Formula  Space group  Theory  Result
K4 Mn1 O8 Tl3  C2/m  r2SCAN shifted to the HSE06 gap  principal refractive index at 589 nm (axis inclined 22° to c) 1.99; n_b(589 nm) 2.14; principal refractive index at 589 nm (11° from a) 2.27
As1 Cu1 O2  P-1  r2SCAN+rVV10 shifted to the HSE06 gap  principal refractive index at 589 nm (24° from a) 2.20; principal refractive index at 589 nm (axis inclined 39° to c) 2.29; refractive index for 589 nm light polarised at an angle of 7° to the b-axis 2.62
C16H12NiO12  P-1  r2SCAN+rVV10 shifted to the HSE06 gap  principal refractive index at 589 nm (45° from a) 1.53; refractive index for 589 nm light polarised at an angle of 22° to the b-axis 1.96; principal refractive index at 589 nm (axis inclined 40° to c) 2.11
Br12 Cu1 Mn5  C2/m  r2SCAN+U+rVV10 shifted to the HSE06 gap  refractive index at 589 nm nearly normal to the bc plane 1.95; n_b(589 nm) 2.01; principal refractive index at 589 nm (axis inclined 7° to c) 2.28
C5H10Ag2N4S2  P2/c  r2SCAN+rVV10 shifted to the HSE06 gap  principal refractive index at 589 nm (axis inclined 23° to c) 1.75; n_b(589 nm) 1.78; principal refractive index at 589 nm (25° from a) 2.12
Cs1 Cu1 F6 Rb1  C2  r2SCAN shifted to the HSE06 gap  refractive index at 589 nm nearly normal to the bc plane 1.54; n_b(589 nm) 1.67; principal refractive index at 589 nm (axis inclined 6° to c) 1.82
potassium diiodoaurate  R-3m  r2SCAN+rVV10 shifted to the HSE06 gap  n_o(589 nm) 1.66; real part of the refractive index for E ∥ c at 589 nm 2.01
Cl6 Cr1 Np1  C2/m  r2SCAN+U+rVV10 shifted to the HSE06 gap  principal refractive index at 589 nm (37° from a) 0.10; n_b(589 nm) 1.94; principal refractive index at 589 nm (axis inclined 53° to c) 2.07
As4 Ga2 Mg1 Sn1  I-42m  r2SCAN+rVV10 shifted to the HSE06 gap  n_o(589 nm) 3.82; real part of the refractive index for E ∥ c at 589 nm 3.88
LaNI  C2/m  r2SCAN+rVV10 shifted to the HSE06 gap  refractive index at 589 nm normal to the ab plane 2.55; index of refraction for a-polarized light (589 nm) 2.80; n_b(589 nm) 2.92
Mg2 Ra1 Se3  Immm  r2SCAN+rVV10 shifted to the HSE06 gap  index of refraction for a-polarized light (589 nm) 2.39; n_b(589 nm) 2.46; real part of the refractive index for E ∥ c at 589 nm 2.42
K3UI2Br6  C2/m  r2SCAN+U shifted to the HSE06 gap  principal refractive index at 589 nm (23° from a) 0.82; n_b(589 nm) 1.51; principal refractive index at 589 nm (axis inclined 23° to c) 1.53
palladium(II) fluoride  Pbca  r2SCAN shifted to the HSE06 gap  index of refraction for a-polarized light (589 nm) 2.26; n_b(589 nm) 2.46; real part of the refractive index for E ∥ c at 589 nm 2.01
Cd2 F7 K2 Tl1  I4/mmm  r2SCAN shifted to the HSE06 gap  n_o(589 nm) 1.57; real part of the refractive index for E ∥ c at 589 nm 1.58
RbCeZnTe3  Cmcm  r2SCAN+rVV10 shifted to the HSE06 gap  index of refraction for a-polarized light (589 nm) 2.57; n_b(589 nm) 2.41; real part of the refractive index for E ∥ c at 589 nm 2.58
Ag1 Mn1 O7 V2  C2  r2SCAN+U shifted to the HSE06 gap  principal refractive index at 589 nm (23° from a) 2.25; n_b(589 nm) 2.64; principal refractive index at 589 nm (axis inclined 40° to c) 2.94